First-principles data

1. Zr2TiSnS8 (space group P2/m), +1.5% uniaxial strain along [100], other dimensions held: DFT-LDA electronic DOS in a window of about ±0.4 eV centered on the Fermi energy 0.154 states/eV per atom, strain energy 2.060 meV atom⁻¹, uniaxial stress (tension positive) 2.058 GPa
2. InB5N3P3 (space group P3m1, no. 156): r2SCAN+D3(BJ) (remark: doubtful: the k-mesh, or the interpolation on it, may be too coarse) electronic DOS in a window of about ±0.4 eV centered on the Fermi energy 0.090 states/eV per atom
3. Ti5ZrN6 (space group C2/m, no. 12), +1.2% uniaxial strain along [010]: r2SCAN meta-GGA electronic DOS in a window of about ±0.4 eV centered on the Fermi energy 0.392 states/eV per atom
4. ReHfS2Te2 (space group Imm2, no. 44): DFT (PBE) electronic DOS in a window of about ±0.4 eV centered on the Fermi energy 0.469 states/eV per atom
5. Ni4Co3Ge4 (space group P3m1, no. 156), +1% biaxial strain in the (11-20) plane, other dimensions held: DFT-LDA electronic DOS in a window of about ±0.4 eV centered on the Fermi energy 0.867 states/eV per atom
6. Zn2LiO3 (space group C2/c, no. 15), on the lattice of LiMn2O3: DFT (PBE) (remark: doubtful) electronic DOS in a window of about ±0.4 eV centered on the Fermi energy 0.519 states/eV per atom
7. AlMg (space group Fd-3m, no. 227): PBE+D4 electronic DOS in a window of about ±0.4 eV centered on the Fermi energy 0.409 states/eV per atom
8. MoZr2TaB8 (space group Pmmm, no. 47): r2SCAN meta-GGA electronic DOS in a window of about ±0.4 eV centered on the Fermi energy 0.272 states/eV per atom
9. WPbSi2O8 (space group Pmmm), at 7.5 GPa: DFT-LDA electronic DOS in a window of about ±0.4 eV centered on the Fermi energy 0.308 states/eV per atom
10. FeCuSeTe (space group Pmm2, no. 25), +0.8% biaxial strain in the (001) plane: DFT-LDA electronic DOS in a window of about ±0.4 eV centered on the Fermi energy 0.399 states/eV per atom, highest spin moment of any atom 2.863 μ_B
11. NiCoSi4 (space group C2/m, no. 12), +4.5% shear strain between [010] and [001]: DFT (PBE) electronic DOS in a window of about ±0.4 eV centered on the Fermi energy 0.204 states/eV per atom, strain energy 6.750 meV atom⁻¹, tangential stress 3.622 GPa
12. iron(II) chloride (space group C2/m, no. 12), on the lattice of MnCl2: rVV10 (remark: doubtful) electronic DOS in a window of about ±0.4 eV centered on the Fermi energy 0.889 states/eV per atom
13. Sn3NbO8 (space group R-3m, no. 166), at 2.5 GPa: DFT (PBEsol) (remark: doubtful: the average over energy may be far from the value at the Fermi level itself, and can even change the other way) electronic DOS in a window of about ±0.4 eV centered on the Fermi energy 0.226 states/eV per atom
14. ordered Hf0.25Zr0.75Se2 (space group P4/mmm, no. 123), at 5 GPa: DFT (PBEsol) (remark: doubtful) electronic DOS in a window of about ±0.4 eV centered on the Fermi energy 0.463 states/eV per atom
15. Nb3W3Co6Ag (space group Cm): DFT (PBEsol) electronic DOS in a window of about ±0.4 eV centered on the Fermi energy 1.100 states/eV per atom
16. NbTa2N3 (space group P3, no. 143), -0.8% uniaxial strain along [11-20]: DFT (PBEsol) (remark: doubtful: the average over energy may be far from the value at the Fermi level itself, and can even change the other way) electronic DOS in a window of about ±0.4 eV centered on the Fermi energy 0.122 states/eV per atom
17. C5Si7 (space group P3m1, no. 156), at 3 GPa: r2SCAN+D3(BJ) electronic DOS in a window of about ±0.4 eV centered on the Fermi energy 0.163 states/eV per atom
18. ordered Hf0.5Zr0.5N (space group C2/m, no. 12), C2/m order: DFT (PBEsol) electronic DOS in a window of about ±0.4 eV centered on the Fermi energy 0.307 states/eV per atom, energy per atom referenced to the C2 atomic arrangement -0.171 meV atom⁻¹
19. HfWV2N4 (space group P3m1, no. 156): DFT (PBEsol) electronic DOS in a window of about ±0.4 eV centered on the Fermi energy 0.384 states/eV per atom
20. SnPt3SSe7 (space group Pm): PBE+D3(BJ) electronic DOS in a window of about ±0.4 eV centered on the Fermi energy 0.204 states/eV per atom
21. NiCo5Fe6 (space group Cmmm, no. 65), +0.5% biaxial strain in the (001) plane: r2SCAN meta-GGA electronic DOS in a window of about ±0.4 eV centered on the Fermi energy 0.617 states/eV per atom, degree of spin polarisation around E_F -56.60 %, highest spin moment of any atom 3.101 μ_B, strain energy 0.363 meV atom⁻¹, mean in-plane stress (negative in compression) 1.163 GPa
22. ordered In0.5Ga0.25Al0.25O (space group P312, no. 149): optB88-vdW (remark: doubtful) electronic DOS in a window of about ±0.4 eV centered on the Fermi energy 0.046 states/eV per atom
23. platinum diselenide (space group Pa-3, no. 205): DFT (PBEsol) electronic DOS in a window of about ±0.4 eV centered on the Fermi energy 0.589 states/eV per atom
24. Li12Bi4SO11 (space group Amm2), on the lattice of Li12Au4SO11: r2SCAN meta-GGA electronic DOS in a window of about ±0.4 eV centered on the Fermi energy 0.216 states/eV per atom
25. Si8C7Ge (space group Pm, no. 6), -2.4% uniaxial strain along [001]: DFT (PBE) electronic DOS in a window of about ±0.4 eV centered on the Fermi energy 0.073 states/eV per atom, strain energy 8.623 meV atom⁻¹, uniaxial stress (tension positive) -9.533 GPa
26. Ti2HfN3 (space group C2/m, no. 12): r2SCAN+SOC electronic DOS in a window of about ±0.4 eV centered on the Fermi energy 0.367 states/eV per atom, energy per atom referenced to the P2/m atomic arrangement -0.145 meV atom⁻¹
27. V4HfC3 (space group P6_3/mmc, no. 194), at 5 GPa: DFT (PBEsol) electronic DOS in a window of about ±0.4 eV centered on the Fermi energy 0.662 states/eV per atom
28. silver aluminium telluride (space group Pm, no. 6): DFT (PBEsol) (remark: doubtful: the average over energy may be far from the value at the Fermi level itself, and can even change the other way) electronic DOS in a window of about ±0.4 eV centered on the Fermi energy 0.466 states/eV per atom
29. Nb2Mo2SSe7 (space group P3m1): GFN1-xTB (tight binding) electronic DOS in a window of about ±0.4 eV centered on the Fermi energy 0.543 states/eV per atom
30. CoAg (space group Amm2): DFT (PBE) electronic DOS in a window of about ±0.4 eV centered on the Fermi energy 1.057 states/eV per atom, degree of spin polarisation around E_F -70.43 %, highest spin moment of any atom 1.792 μ_B
31. Ir6ZrMgSi4 (space group P6/mmm, no. 191): DFT (PBE) electronic DOS in a window of about ±0.4 eV centered on the Fermi energy 0.366 states/eV per atom
32. four-layer hexagonal barium ruthenate, +1.5% biaxial strain in the (0001) plane: DFT (PBEsol) (remark: doubtful) electronic DOS in a window of about ±0.4 eV centered on the Fermi energy 0.614 states/eV per atom